DFT-PBEsol predicts that Ca1 O8 Zn7 (space group P3m1) (+1.5% equibiaxial strain in (10-10)) has a volume of 12.5 Å³/atom.

PET-OMat-S (machine-learned potential) predicts that Mn2AlIn3 (space group Fmmm) (remark: doubtful: the cell and its end members may not have kept one structure) has an energy of mixing from MnAl2 and MnIn2 in the P4/mmm structure of 62.84 meV/atom.

rev-vdW-DF2 gives Pb2Sn2SeTe3 (space group R3m) a volume of 32.0 Å³/atom.

PET-OMAD-S (machine-learned potential) predicts that Al1 Pt1 Sr1 (space group P-62m) has a bulk modulus of 77 GPa.

SevenNet-l3i5+D3(BJ) (machine-learned potential) gives Au2 F8 Mg1 (space group C2/m) (-4.5% equibiaxial strain in (001)) a lowest optical phonon at the zone centre (negative if imaginary) of -44.84 cm⁻¹.

DFT-PBEsol predicts that Ga3 Hf2 W1 (space group R-3m) has a lowest optical phonon at the zone centre (negative if imaginary) of 71.56 cm⁻¹.

GW (G0W0 from HSE06) gives Ag1 O1 S1 Y1 (space group R-3m) a theoretical smallest direct gap of 2.338 eV.

MACE-MPA-0 (machine-learned potential) predicts that half-Heusler NbRuSb (space group F-43m) (-1.2% equibiaxial strain in (001)) has a volume of 19.4 Å³/atom.

HSE06+BSE predicts that NaKO (space group R3m) has a binding energy of the lowest direct exciton of 0.681 eV and an energy of the lowest bright exciton of 2.288 eV.

DFT-r2SCAN predicts that Al1 Au2 Hf1 (space group Fm-3m) has a formation energy of -0.53 eV/atom.

MACE-MPA-0 (machine-learned potential) gives Mg3 O1 Sn1 (space group Pm-3m) (remark: without LO-TO splitting) a highest zone-center phonon of 360 cm-1.

OFR2 predicts that Sb1 Te1 Zn2 (space group Amm2) has a formation energy of -0.05 eV/atom.

DFT-r2SCAN predicts that CaYCuSe3 (space group Cmcm) has a lowest optical phonon at the zone centre (negative if imaginary) of 54.92 cm⁻¹.

TASK predicts that BaSrCaAs2 (space group Cmc21) has an electron effective mass of 0.46 m_e.

DFT-r2SCAN gives ordered Sn0.375Si0.625 (space group Cm) a mean distance from Sn to its 4 nearest neighbours of 2.624 Å.

DFT-PBEsol gives Cl1 Cs4 I4 Tl1 (space group I4) a lowest optical phonon at the zone centre (negative if imaginary) of 22.73 cm⁻¹.

DFT-HSE06 predicts that C3 N1 Sc5 (space group P63mc) (strained +3% in shear between [0001] and [1-100]) has a theoretical smallest direct gap of 0.665 eV, an energy relative to the unstrained cell of 2.507 meV/atom and a shear stress of 1.687 GPa.

DFT-r2SCAN predicts that As2 Nb1 Zr1 (space group P63mc) has a density of 7.184 g/cm³, a mean distance to the nearest neighbour of 2.633 Å, a lattice constant a of 3.793 Å, a lattice constant c of 12.39 Å and a mean distance from the Nb site to its 6 nearest neighbours of 2.653 Å.

DFT-HSE06 gives Ti2CN (space group Pmmn) a density of states within about 0.2 eV of the Fermi level of 0.227 states/eV per atom.

SevenNet-l3i5 (machine-learned potential) gives Pd2 Sc1 Si2 (space group I4/mmm) (remark: without LO-TO splitting) a highest zone-center phonon of 501 cm-1.

WC predicts that Br1 F4 I3 Rb4 (space group Amm2) (under uniaxial strain of +1.5% in the [001] direction) has a volume of 28.1 Å³/atom.

DFT-PBEsol gives Al3 Ca4 Li1 N6 (space group Im-3m) a lowest optical phonon at the zone centre (negative if imaginary) of -135.6 cm⁻¹.

rev-vdW-DF2 predicts that V4MoAl (space group P4/mmm) (remark: doubtful: it includes the strain energy of another functional's geometry) has a formation energy of -0.12 eV/atom.

GAM predicts that ordered W0.5Mo0.5 (space group P21/m) has a density of states within about 0.2 eV of the Fermi level of 0.481 states/eV per atom, a mean Fermi velocity of 6.787 10⁵ m/s and an energy relative to the Cmmm structure of 0.13 meV/atom.

DFT-r2SCAN predicts that Hg1 Pb3 Se1 Te3 (space group Amm2) has a formation energy of -0.42 eV/atom.

DFT-HSE06 predicts that Ce2 H4 Te1 (space group R-3m) has a magnetic moment of 0.29 μB/atom.

PET-OMat-S (machine-learned potential) predicts that Au3 Nb2 V2 (space group P3m1) (remark: not the ground state) has a shear modulus (Hill average) of 54.47 GPa, a Young's modulus (Hill average) of 146.2 GPa, a highest zone-centre vibration of the computed cell of 279.4 cm⁻¹, a Poisson's ratio (Hill average) of 0.342, a longitudinal speed of sound in a polycrystal of 4.336 km/s and a transverse speed of sound in a polycrystal of 2.125 km/s.

PET-OMat-S (machine-learned potential) predicts that ordered Cd0.5Hg0.5Te (space group Pmn21) (at 1 gigapascals) (remark: without LO-TO splitting) has a highest zone-center phonon of 145 cm-1.

DFT-r2SCAN predicts that ordered Sn0.75Ge0.25O2 (space group P-4m2) (-1% equibiaxial strain in (110)) has a volume of 12.7 Å³/atom.

PET-MAD-S 1.6 (machine-learned potential) predicts that ordered Ba0.5Ca0.5F2 (space group Cmc21) has a formation energy of -4.17 eV/atom.

SevenNet-0 (machine-learned potential) gives CaRhO6Br (space group P312) (remark: without LO-TO splitting) a highest zone-center phonon of 585 cm-1.

DFT-r2SCAN predicts that GaBP2 (space group P-4m2) (-0.5% uniaxial strain along [001]) (remark: without LO-TO splitting) has a highest zone-center phonon of 685 cm-1.